Q: What does r2SCAN+rVV10 give for 2H-tungsten ditelluride?
A: The lowest zone-centre optic mode frequency (negative when imaginary) is 21.66 cm⁻¹.